| compound | space group | theory | remark | ΔH_mix from the Im-3m end members Mo and Ta [meV atom⁻¹] |
|---|---|---|---|---|
| TaMo | Pm-3m | DFT-LDA | doubtful: it includes the strain energy of another functional's geometry | -199.2 |